formula & space group & functional & formation energy per atom [eV atom⁻¹] \\
\hline
C2Mo2V & #166 & r²SCAN & -0.30 \\